DFT results

wurtzite InN (P63mc), interstitial F, with the pure elements as reservoirs; r2SCAN with HSE06 band edges (remark: an unsure finite-size correction; a lower state may be missing; not checked against measurements); E$_{form}$ (E$_{F}$ at midgap): -0.86 eV; equilibrium charge state for a mid-gap Fermi level: -1 e
wurtzite CdS (P6$_{3}$mc, no. 186), $\mathrm{Ru_{Cd}}$ center, chemical potentials referenced to the elemental phases; r2SCAN+rVV10 with HSE06 band edges (remark: not checked against measurements); E$_{form}$ (E$_{F}$ at midgap): 2.96 eV; equilibrium charge state for a mid-gap Fermi level: 1 e
zinc-blende AlP, $\mathrm{C_{P}}$ center, chemical potentials referenced to the elemental phases; r2SCAN with HSE06 band edges (remark: not checked against measurements); E$_{form}$ (E$_{F}$ at midgap): 2.29 eV; equilibrium charge state for a mid-gap Fermi level: -1 e
monoclinic ZrO$_{2}$ (P2$_{1}$/c, no. 14), $\mathrm{Hf_{Zr}}$ center, chemical potentials referenced to the elemental phases; HSE06 (remark: a hybrid suits this metal reservoir poorly; not checked against measurements); E$_{form}$ (E$_{F}$ at midgap): -0.11 eV; equilibrium charge state for a mid-gap Fermi level: 0.00 e; E$_{form}$ at the VBM (q = 0): -0.11 eV